vdW-DF3-opt2 run on Hf₃NbS₈ [P3̄m1, #164], substitutional Br impurity at the S site (BrS) (site 3 of 4), 1 of 24 replaced finished: density of states within about 0.4 eV of the Fermi level = 0.327 states/eV per atom
rev-vdW-DF2 run on Hf2RuAl3 [R-3m], neutral Al-on-Ru antisite, 24-atom cell finished: density of states within about 0.4 eV of the Fermi level = 0.715 states/eV per atom
BEEF-vdW run on Sc₄RhNi₂Zn [R3̄m, #166], substitutional Cd impurity at the Zn site (CdZn), 1 of 4 replaced finished: density of states within about 0.4 eV of the Fermi level = 0.736 states/eV per atom
DFT-PBEsol run on AgCu₄F₈ [C2/m, #12], neutral Ag-on-Cu antisite (AgCu) (site 1 of 2), 26-atom simulation cell (remark: doubtful: the average over energy may be far from the value at the Fermi level itself, and can even change the other way) finished: density of states within about 0.4 eV of the Fermi level = 0.402 states/eV per atom, spin polarisation near the Fermi level = -83.93 %
r2SCAN+SOC run on scandium monotelluride (ScTe) [P6₃/mmc, #194], substitutional B impurity at the Te site (BTe) (site 2 of 2), 1 of 16 replaced finished: density of states within about 0.4 eV of the Fermi level = 0.613 states/eV per atom
DFT-HSE06 run on Ba2Ag4Bi3Sb [P-4m2] finished: density of states within about 0.4 eV of the Fermi level = 0.323 states/eV per atom
DFT-r2SCAN run on VCr₄Ir₅ [P4/mmm, #123], substitutional Co impurity at the Ir site (Co_Ir) (site 3 of 3), doped with 20% cobalt finished: density of states within about 0.4 eV of the Fermi level = 1.009 states/eV per atom
DFT-HSE06 run on Sc₄AsTe₃ [Cmmm, #65], substitutional Al impurity at the As site (AlAs), 1 of 4 replaced finished: density of states within about 0.4 eV of the Fermi level = 0.408 states/eV per atom
DFT-PBEsol run on MgGa₂Al₂ [I4/mmm, #139] (remark: doubtful) finished: density of states within about 0.4 eV of the Fermi level = 0.294 states/eV per atom
DFT-r2SCAN run on ZrIrSi [Pnma, #62] finished: density of states within about 0.4 eV of the Fermi level = 0.501 states/eV per atom, shear modulus (Hill average) = 120.1 GPa, Young's modulus (Hill average) = 303.7 GPa, Poisson's ratio (Hill average) = 0.265, longitudinal speed of sound in a polycrystal = 5.907 km/s, transverse speed of sound in a polycrystal = 3.341 km/s
DFT-HSE06 run on V₅P₃ [P6₃/mcm, #193] finished: density of states within about 0.4 eV of the Fermi level = 0.557 states/eV per atom
DFT-r2SCAN run on Hf₂TaS₅Te [P3m1, #156], substitutional P impurity at the S site (PS) (site 4 of 5), 1 of 20 replaced finished: density of states within about 0.4 eV of the Fermi level = 0.358 states/eV per atom